DFT results

GaAs, Ga_{As}, charge +1, spin 3/2, about Td symmetry, nucleus: As with 4 Ga at 2.44 to 2.47 Å, 4.03 Å from the atom with the most spin, mean of 12 alike
functional: DD-PBE0 on HSE06 geometries
remark: the ground state is unsure; the isotropic part lacks core polarization
⁷⁵As isotropic hyperfine coupling constant a_iso: 8.55 MHz
⁷⁵As dipolar hyperfine coupling A_dip (A∥ = A_iso + 2A_dip): 6.72 MHz